DFT results

Calculations on Ruddlesden-Popper-type Ca2TiO4 ((001) film at +2% biaxial strain, space group P42/ncm, the ideal Ruddlesden-Popper cell's axes a ≤ b, single domain at 0 K and fixed strain) with LDA (remark: the same calculation in r2SCAN+rVV10 missed its lab check) yield an out-of-plane dielectric constant between fields of ±1 MV/cm of 17.3, an out-of-plane induced polarization at 1 MV/cm of 1.44 μC cm⁻² and an electrostatic energy density stored at 1 MV/cm along the film normal of 0.72 J/cm³.